Calculated properties

(111)-oriented silicon in which every top surface atom carries one H atom, etch step (*Si)GeCl3 → *SiCl + GeCl2(g) (GeCl2 leaving), 1.15 nm² cell by RPBE//r²SCAN+rVV10 (remark: r2SCAN+rVV10 missed its lab check on barriers) => activation barrier 1.03 eV, reverse barrier (from the adsorbed products) 1.06 eV